Simulation summary

Calculations on Sc3CoPt2 (P4/mmm) (P = 8 GPa) with DFT (PBEsol) yield a volume change of -4.947 %.